Calculated properties

## F solute at the Σ9 (114)[11̄0] STGB in fcc Rh, 0.82 solute atoms per nm²
RPBE results
remark: the same calculation in r2SCAN missed its lab check
min. E_seg, E(most stable segregation site) − E(most stable site in bulk Rh): -0.77 eV